DFT results

Crystal; System; Theory; Remark; Result
a-SiO2 with a surface OH coverage of 4.1 per nm²; diethyl sulfide adsorbed, cell footprint 1.45 nm²; transition-state theory on HSE06-D3(BJ)//r2SCAN+rVV10; "not checked against measurements; one patch of a glass that a learned potential made; the slab has a lower form"; "Arrhenius E_a for molecular desorption at 250 °C 0.98 eV; log10[k_des,mol (s⁻¹)] at 150 °C 4.4; log10[k_des,mol (s⁻¹)] at 250 °C 6.6; log10[k_des,mol (s⁻¹)] at 350 °C 8.1; log10[k_des,mol (s⁻¹)] at 450 °C 9.2"
amorphous InGaZnO4 quenched at 270 K/ps; "O atom (bonded to 2 In, 1 Ga and 1 Zn; 2.79 Å from the defect) at an O vacancy (charge +2; the missing O was bonded to 3 In and 1 Zn; nearest metals In at 1.8 Å, Zn at 2.2 Å, In at 2.4 Å, In at 2.6 Å and Zn at 3.3 Å)"; r2SCAN; "such values missed their lab check; a learned potential made the glass; includes a lasting rearrangement of the glass"; "¹⁷O quadrupolar coupling constant C_Q 4.02 MHz; η_Q 0.51"
(2×2)-O/Ru(0001) (0.25 ML, hcp hollow); "C atom (bonded to 2 H and 2 C; one of 2 alike) of intact adsorbed tricarbonyl(1,3-cyclohexadiene)ruthenium, surface concentration Γ = 0.99 nm⁻²"; r2SCAN on r2SCAN+rVV10 geometries; -; "Bader charge on C in the ground state 0.04 e; C Bader charge (core-hole state, incl. hole charge) -1.06 e; screening electrons gained by the adsorbate with the core hole (Bader count, which overstates charge transfer) 0.75"
amorphous HfO2 with 6.7 F/nm²; ligand transfer F* + Ga(NMe2)3 → NMe2* + GaF(NMe2)2, which hands NMe2 to a top Hf atom (originally bonded to 5 F and 1 O), simulation cell with a 1.19 nm² cross-section parallel to the surface; transition-state theory on HSE06-D3(BJ)//r2SCAN+rVV10; "r2SCAN+rVV10 missed its lab check on barriers; a higher saddle may lie on the way; a lower path may exist; one patch of a glass that a learned potential made; the products lie above the transition state; the surface is metastable, as it has a lower form"; "log10 k_ads→TS (s⁻¹) at 150 °C, adsorbed state as reactant -9.3; log10 k_ads→TS (s⁻¹) at 250 °C, adsorbed state as reactant -5.0; log10 k_ads→TS (s⁻¹) at 350 °C, adsorbed state as reactant -2.0"
C–O bond scission in CO* to give C* and O* on Rh(111) at a precoverage of 4.0 C/nm²; 1.01 nm² of surface per periodic cell; harmonic transition-state theory on optB88-vdW//rev-vdW-DF2; "the same calculation in rev-vdW-DF2 missed its lab check on clean surfaces' barriers; the layer rearranges into a higher form than its reference, and a lower one may exist"; "log10 of the forward rate constant in s⁻¹ at 200 °C -23.4; log10 of the forward rate constant in s⁻¹ at 300 °C -17.3; log10 of the forward rate constant in s⁻¹ at 400 °C -12.9; log10 k_b (s⁻¹ per site, unit coverages) at 300 °C -0.9; log10(s_r) at 300 °C, with s_r the reactive sticking coefficient without blocking by the layer -17.5"